[r2SCAN meta-GGA] GaCr4S8 (F-43m): ε″ (interband, 0.5 eV) = 6.8, ε″ (interband, 0.75 eV) = 6.3, ε″ (interband, 1 eV) = 3.2, ε″ (interband, 1.25 eV) = 1.9, ε″ (interband, 1.5 eV) = 2.8, ε″ (interband, 2 eV) = 4.4
[r2SCAN shifted to the HSE06 gap + spin-orbit coupling] Ca(OH)At (C2/m, no. 12): long-wavelength refractive index = 2.00, ε_inf = 4.01, refractive index n (λ = 589 nm) = 2.09, birefringence Δn at long wavelengths = 0.045, optical birefringence at 589 nm = 0.054, Abbe number (νd) = 15
[r2SCAN+U] Ni2Mn3O8 (nickel manganese oxide) (C2/m, no. 12): depth of the opposite-spin VBM below the overall VBM = 0.11 eV, opposite-spin conduction band edge above the CBM = 0.43 eV
[r2SCAN meta-GGA] Na2CdSiS4 (I-4, no. 82): CBM effective mass = 0.34 m₀
[r2SCAN meta-GGA] intermetallic WMnCo2 (P4/mmm, no. 123): reflectance at a wavelength of 450 nm = 57 %, reflectance at a wavelength of 550 nm = 54 %, reflectance at a wavelength of 633 nm = 50 %, reflectance at a wavelength of 650 nm = 50 %
[r2SCAN meta-GGA] intermetallic NbCo2Rh (P4/mmm, no. 123): average QTAIM charge of Nb = 1.30 e, average QTAIM charge of Co = -0.21 e, average QTAIM charge of Rh = -0.88 e
[r2SCAN+rVV10 shifted to the HSE06 gap] Ag2PdAuI6 (silver palladium gold iodide) (P-1, no. 2): long-wavelength refractive index = 3.78, ε_inf = 14.3, refractive index n (λ = 589 nm) = 2.22, birefringence Δn at long wavelengths = 1.429, optical birefringence at 589 nm = 0.995, energy at which direct absorption first reaches 1 per micrometre = 0.65 eV
[r2SCAN+U] RaLa2Fe2O7 (radium lanthanum iron oxide) (I4/mmm, no. 139): me* in the ab plane = 21 m₀, me*[001] = 24 m₀